DFT results

Q: What does DFT-LDA give for a 5-layer stack of MoS2 in AbA BcB CbC BaB AbA stacking (stacking order: bottom → top, anions: uppercase) (remark: not checked against measurements)?
A: The interlayer distance between the facing atomic planes of layers 1 and 2 from the bottom is 2.894 angstrom, the interlayer distance between the facing atomic planes of layers 2 and 3 from the bottom is 2.928 angstrom, the interlayer distance between the facing atomic planes of layers 3 and 4 from the bottom is 2.898 angstrom and the interlayer distance between the facing atomic planes of layers 4 and 5 from the bottom is 2.925 angstrom.

Q: What does r²SCAN+rVV10 give for 4L WS$_{2}$ (AbA/BcB/CbC/AcA) (stacking order: bottom → top, anions: uppercase)?
A: The interlayer distance between the facing atomic planes of layers 1 and 2 from the bottom is 3.129 angstrom, the interlayer distance between the facing atomic planes of layers 2 and 3 from the bottom is 3.129 angstrom and the interlayer distance between the facing atomic planes of layers 3 and 4 from the bottom is 3.129 angstrom.

Q: What does rev-vdW-DF2 give for a 4-monolayer-thick WSe$_{2}$ film stacked AbA/BcB/AbA/BcB from bottom to top (stacking order: bottom → top, anions: uppercase) (remark: not checked against measurements)?
A: The interlayer distance between the facing atomic planes of layers 1 and 2 from the bottom is 3.182 angstrom, the interlayer distance between the facing atomic planes of layers 2 and 3 from the bottom is 3.183 angstrom and the interlayer distance between the facing atomic planes of layers 3 and 4 from the bottom is 3.184 angstrom.